Simulation summary

1. α-quartz SiO2 (space group P3_221, #154), As_Si–N_O complex, charge +1, spin 1/2, about C1 symmetry, nucleus: O with 2 Si at 1.59 to 1.62 Å, 2.63 Å from the atom with the most spin: HSE06 a_iso(¹⁷O) -2.02 MHz, anisotropic ¹⁷O hyperfine coupling constant b (A∥ = a + 2b) -1.36 MHz, nuclear quadrupole coupling constant of ¹⁷O -5.33 MHz, asymmetry of the EFG tensor 0.28, atomic spin population (Voronoi partitioning) 0.006 electrons, p-orbital spin population in the atom's PAW sphere 0.005 electrons
2. monoclinic HfO2 (space group P21/c), C on O's site next to Si on Hf's site, charge +3, spin 1/2, on the O site with 3 Hf at a mean 2.08 Å, about C1 symmetry, nucleus: O with 1 C at 1.33 Å and 2 Hf at 2.11 to 2.32 Å, 1.33 Å from the atom with the most spin: PBEsol on HSE06 geometries a_iso(¹⁷O) -8.99 MHz, anisotropic ¹⁷O hyperfine coupling constant b (A∥ = a + 2b) -21.2 MHz, nuclear quadrupole coupling constant of ¹⁷O -6.84 MHz, atomic spin population (Voronoi partitioning) 0.131 electrons